Simulation summary

4Hc-tantalum diselenide (space group No. 186) by r2SCAN+D3(BJ) -> mean density of states in a window of roughly ±0.4 eV centred on EF 0.638 states/eV per atom
Sr2Fe3O5 (space group No. 65), NSP calculation by SOGGA11 -> mean density of states in a window of roughly ±0.4 eV centred on EF 1.285 states/eV per atom
Mn5Fe2Ni7 (space group No. 123), +3.6% biaxial strain in (001), no Poisson relaxation by PBEsol -> mean density of states in a window of roughly ±0.4 eV centred on EF 0.858 states/eV per atom, spin polarisation of the electronic states near the Fermi level -43.95 %, largest atomic spin magnetic moment 3.572 μ_B, energy relative to the unstrained structure 33.66 meV per atom, avg. in-plane stress (+ = tension) 11.95 GPa
Au8In2Bi (space group No. 2), under biaxial strain of +0.8% in the (100) plane by r2SCAN -> mean density of states in a window of roughly ±0.4 eV centred on EF 0.307 states/eV per atom